Calculated properties

Compound	System	Functional	Remark	Maximum total ionisation cross section by electron impact [Å²]
gaseous BMe2	name: dimethylboron	binary-encounter-Bethe (BEB) theory on G0W0 levels//ωB97X-D3(BJ)	this method missed its lab check	8.75